With HISS, we obtain for Ge6SSeTe4 [P3m1] a calculated band-gap energy of 0.90 eV.
With optB88-vdW, we obtain for W2SnS3Se3 [Cm] ((001)-plane biaxial strain: +1.6%, cell clamped out of plane) a calculated band-gap energy of 0.23 eV.
With HSE06, we obtain for gadolinium scandium indium oxide (Gd2ScInO) [P4/mmm] (remark: not the ground state) a calculated band-gap energy of 0.00 eV.
With HISS, we obtain for ordered Mg0.25Cd0.75Te [Pmm2] a calculated band-gap energy of 2.28 eV.
With HSE06, we obtain for Cd7S4Se3 [R3m] a calculated band-gap energy of 1.61 eV.
Calculations on ZrSi4C2Ge3 [Imm2] with HISS yield a calculated band-gap energy of 0.00 eV.
With HSE06, we obtain for ordered AlP0.75As0.25 [R3m] a calculated band-gap energy of 2.03 eV.
With HSE06, we obtain for FrRbLuInI6 [F-43m] a calculated band-gap energy of 3.17 eV.
Calculations on yttrium cobalt silicide (YCoSi2) [Cmcm] with MS1 yield a calculated band-gap energy of 0.00 eV.
With M11-L, we obtain for Hg3SbS4 [P-43m] a calculated band-gap energy of 0.00 eV.
Calculations on ordered Ga0.5Al0.5N [P4/mmm] with N12 yield a calculated band-gap energy of 1.46 eV.
With HSE06, we obtain for ordered In0.5Ga0.5Se [C2/c] a calculated band-gap energy of 0.90 eV.
With SCAN+rVV10, we obtain for SnSi6C [P-42m] (+1.2% biaxial strain in the (001) plane) a calculated band-gap energy of 0.00 eV.
With r²SCAN, we obtain for molybdenum lead oxide (MoPbO4) [P2_13] a calculated band-gap energy of 4.26 eV.
With HSE06, we obtain for Pt3GeSi2 [C222] (remark: doubtful) a calculated band-gap energy of 0.00 eV.
Calculations on In2NAs [Pmc2_1] with HISS yield a calculated band-gap energy of 0.00 eV.